{"formula": "ordered Si0.5Sn0.5", "sg": "Pm-3m", "xc": "DFT (PBE)", "near-Fermi-level density of states (DOS, window half-width ≈ 0.2 eV) [states/eV per atom]": 0.559, "mean carrier speed at the Fermi energy [10⁵ m/s]": 13.53, "energy relative to the R-3m phase [meV/atom]": 230.5}
{"formula": "Ni3VTe8", "case": "two-dimensional crystal, in-plane εxx = εyy = +1.5%", "xc": "DFT (LDA)", "near-Fermi-level density of states (DOS, window half-width ≈ 0.2 eV) [states/eV per atom]": 0.728, "electron spin polarization in an energy window around EF [%]": 24.25, "maximum site-projected spin moment [μB]": 1.238}
{"formula": "GaPd2Sb", "sg": "Pmn21", "case": "fixed Ni2GaSb cell", "xc": "DFT (LDA)", "near-Fermi-level density of states (DOS, window half-width ≈ 0.2 eV) [states/eV per atom]": 0.217}
{"formula": "niobium monoxide (NbO)", "sg": "Pm-3m", "xc": "DFT (PBE)", "near-Fermi-level density of states (DOS, window half-width ≈ 0.2 eV) [states/eV per atom]": 0.382, "Voigt–Reuss–Hill shear modulus [GPa]": 150.8, "VRH-averaged elastic modulus E [GPa]": 375.0, "elastic stiffness c11 [GPa]": 533.1, "elastic stiffness c12 [GPa]": 99.39, "elastic stiffness c44 [GPa]": 117.8}